{"formula": "orthorhombic V₁₂NiPt₃", "sg": "Pmmm", "xc": "DFT-r2SCAN", "magnetic moment per atom [Bohr magnetons per atom]": 0.00}
{"formula": "monoclinic CsTlMn₂Br₆", "sg": "C2/c", "xc": "r2SCAN+U+rVV10", "magnetic moment per atom [Bohr magnetons per atom]": 0.00}